DFT results

zincblende GaAs, (C_As + H_i) complex, charge 0, C3v symmetry, local vibrational mode: the 2nd highest of 4, a bend or wag of H across its bond to C, 2-fold degenerate
functional: r²SCAN
harmonic wavenumber: 769 cm-1
harmonic wavenumber (64-site cell, one k-point): 792 cm-1
harmonic wavenumber (¹³C in place of ¹²C at the defect's C): 763 cm-1

one He atom on substrate-free graphene with a hexagonal six-vacancy cluster and N_C substitutions at its 6 rim sites
functional: RPBE-D3(0) on r2SCAN+rVV10 geometries
remark: r2SCAN+rVV10 missed its lab check on the few such cases measured; partly strain, at r2SCAN+rVV10's lattice constant
energy relative to the free gas (at the transition state for passing through): 0.080 eV
barrier to pass through the sheet from its physisorption well: 0.112 eV

incorporated water (one molecule, as H2O or two hydroxyls) in InGaZnO4 glass cooled at 270 K ps⁻¹, at a site beside a void where it rests at charge 0 as two hydroxyls, with O bonded to Ga at 1.85 Å, In at 2.09 Å, and O bonded to Zn at 1.96 Å, Zn at 2.01 Å, Zn at 2.15 Å
functional: HSE06 (relaxed in HSE06)
remark: a learned potential made the glass; not checked against measurements, and a related check on crystals missed; one site in one model
energy as two hydroxyls less that as the whole molecule: -1.33 eV

amorphous gallium zinc oxide with an atomic Ga:Zn ratio of 2:1, Ga atom (neighbours O at 1.82, 1.87, 1.88 and 2.26 Å; H at 1.79 Å; nearest metal Zn at 2.90 Å; 1.76 Å from the defect) at an O vacancy holding one H (charge +1; as H on metal; the missing O was bonded to 3 Ga; nearest metals Ga at 1.8 Å, Ga at 2.0 Å, Ga at 2.3 Å, Zn at 3.2 Å and Ga at 3.3 Å)
functional: r2SCAN ΔSCF
remark: not checked against measurements; a learned potential made the glass; without the cell's charged background, about 0.2 eV higher per unit of positive charge
core-level Ga 2p binding-energy shift (relative to its element's mean in the defect-free film): 0.08 eV

the reaction SiFI* → SiI* + F* on Si/Ti-terminated C54-TiSi2(131) (axes a < b < c)
functional: harmonic transition-state theory on r2SCAN+rVV10//rev-vdW-DF2
remark: the same calculation in rev-vdW-DF2 missed its lab check on barriers; the surface itself rearranges
log10 of the backward rate constant in s⁻¹ (300 °C, per site at unit coverages): 11.6

isolated neutral In–Re atom pair, b = 0 trajectory on the lowest electronic state found, as a function of relative translational energy
functional: scalar-relativistic CCSD(T)
remark: not checked against measurements; lacks spin-orbit coupling, which matters here
distance of closest approach (at 1 eV): 2.203 Å
distance of closest approach (at 3 eV): 2.037 Å
distance of closest approach (at 10 eV): 1.799 Å
distance of closest approach (at 30 eV): 1.544 Å
distance of closest approach (at 100 eV): 1.245 Å

CH3NCH2 on Si-terminated NbSi2(10-12)
functional: detailed balance with unit sticking on r2SCAN+rVV10//rev-vdW-DF2
remark: the same calculation in rev-vdW-DF2 missed its lab check on binding energies
log10 of the desorption rate constant in s⁻¹ (200 °C): -1.9
log10 of the desorption rate constant in s⁻¹ (300 °C): 1.6
log10 of the desorption rate constant in s⁻¹ (400 °C): 4.0

IrO(chd) adsorbed on Ir(111), chd: 1,3-cyclohexadiene
functional: r2SCAN+rVV10//rev-vdW-DF2
remark: the same calculation in rev-vdW-DF2 missed its lab check
formation energy (against Ir(s), CH4(g), H2O(g) and H2(g)): 6.37 eV

orthorhombic Nb5Ga13 (space group Cmmm, #65), r²SCAN meta-GGA geometry, axes labelled b, a, c from longest to shortest
functional: PBEsol + Boltzmann transport with a constant mean free path
remark: not checked against measurements
transverse orbital magnetoresistance Δρ/ρ (averaged over three axes, with field times mean free path at 100 T nm): 3.9 %
transverse orbital magnetoresistance Δρ/ρ (averaged over three axes, with field times mean free path at 1000 T nm): 96 %
longitudinal orbital magnetoresistance Δρ/ρ (averaged over three axes, with field times mean free path at 100 T nm): 1.2 %
longitudinal orbital magnetoresistance Δρ/ρ (averaged over three axes, with field times mean free path at 1000 T nm): 17 %

the gas-phase dissociation SiMeI → SiI + CH3
functional: CCSD(T)//ωB97X-D3(BJ)
remark: not checked against measurements
bond dissociation energy at 0 K: 2.99 eV

hexagonal AlN (space group P63mc, #186), Li_i at the I2 fault lying in the (0001) plane, defect charge of +1
functional: PBEsol on r2SCAN geometries
remark: not checked against measurements
segregation energy (on the lowest site in the fault, negative if bound, from the side of the polar fault on which the guest's energy is lower): -0.189 eV

SiC (space group F-43m), slip by 1/2[1-10] on (111), in the shuffle set, with 10×10²⁰ free holes per cm³
functional: r²SCAN
remark: not checked against measurements
unstable stacking fault energy (relaxed only along the normal): 4064 mJ/m²
fraction of the slip at the energy's maximum (relaxed only along the normal): 0.5
greatest restoring stress (relaxed only along the normal): 43.35 GPa